First-principles data

Q: What does r²SCAN give for a Zn atom (bonded to 4 O; to 5 O without the defect; 3.19 Å from the defect) at an O vacancy holding two H (charge 0; as one H on metal and a hydroxyl; the missing O was bonded to 3 In; nearest metals In at 2.0 Å, In at 2.1 Å, In at 2.3 Å, Zn at 3.0 Å and Zn at 3.2 Å) in InGaZnO4 in the amorphous phase (remark: such values missed their lab check; a learned potential made the glass; it may ionize in a larger cell; includes a lasting rearrangement of the glass)?
A: The quadrupole coupling C_Q of ⁶⁷Zn is 28.9 MHz and the field-gradient asymmetry η is 0.87.

Q: What does r2SCAN with semicore states give for a Zn atom (bonded to 4 O at 1.94 to 1.99 Å) in amorphous ternary oxide containing indium and zinc in a mole ratio of 1 to 3 (quenched structure 3, no defects) (remark: such values missed their lab check; a learned potential made the glass; the sign means little, as η is near 1)?
A: The quadrupole coupling C_Q of ⁶⁷Zn is 14.0 MHz.